Simulation summary

At the RPBE level, O diffusion in the Cu bulk (remark: the same calculation in r2SCAN missed its lab check) shows an activation enthalpy of diffusion, including any defect formation enthalpy of 0.47 eV. At the RPBE level, GB self-diffusion in hcp Ru (along the (11-24)[1-100] symmetric tilt GB) (remark: the same calculation in r2SCAN missed its lab check) shows a sum of migration energy along [1-100] and any defect formation energy of 2.94 eV, a sum of migration energy along [22-4-3] and any defect formation energy of 2.53 eV and a minimum activation energy over directions, referenced to bulk diffusion of -2.38 eV. At the DFT-r2SCAN level, Mo self-diffusion along the Σ5 (210)[001] symmetric tilt grain boundary in bcc Mo (remark: this method missed its lab check; may depend on the cell's width) shows a sum of migration energy along [001] and any defect formation energy of 0.81 eV, a sum of migration energy along [1-20] and any defect formation energy of 2.30 eV and a minimum activation energy over directions, referenced to bulk diffusion of -3.60 eV. According to DFT-r2SCAN, Rh self-diffusion along the Σ9 (114)[1-10] symmetric tilt grain boundary in fcc Rh (remark: this method missed its lab check) has a sum of migration energy along [1-10] and any defect formation energy of 2.21 eV, a sum of migration energy along [22-1] and any defect formation energy of 2.67 eV and a minimum activation energy over directions, referenced to bulk diffusion of -1.49 eV. At the RPBE level, Te diffusion in the fcc Ag matrix, away from grain boundaries (remark: the same calculation in r2SCAN missed its lab check) shows an activation enthalpy of diffusion, including any defect formation enthalpy of 0.99 eV. According to DFT-r2SCAN, Cu diffusion along the Σ5 (310)[001] symmetric tilt grain boundary in fcc Au (remark: this method missed its lab check; may depend on the cell's width) has a sum of migration energy along [1-30] and any defect formation energy of 0.91 eV, a minimum activation energy over directions, referenced to bulk diffusion of -0.28 eV and a lowest grain-boundary diffusion activation energy relative to bulk, including the segregation energy of -0.51 eV. According to DFT-PBEsol, B diffusion along the bcc W Σ3[1-10](111) STGB (remark: the same calculation in r2SCAN missed its lab check) has a sum of migration energy along [1-10] and any defect formation energy of 2.57 eV, a sum of migration energy along [11-2] and any defect formation energy of 2.57 eV, a minimum activation energy over directions, referenced to bulk diffusion of 0.96 eV and a lowest grain-boundary diffusion activation energy relative to bulk, including the segregation energy of -2.54 eV. According to DFT-PBEsol, Mo self-diffusion along the coincidence interface of Mo(110) with N-terminated wurtzite AlN(000-1) (matched at 6:5 surface cells, rotated by 19.5°, AlN strained by 1.4% and -0.6%) (remark: the same calculation in r2SCAN missed its lab check; an idealized interface) has a sum of migration energy along [-111] and any defect formation energy of 2.32 eV, a sum of migration energy along [1-12] and any defect formation energy of 2.32 eV and a minimum activation energy over directions, referenced to bulk diffusion of -1.90 eV.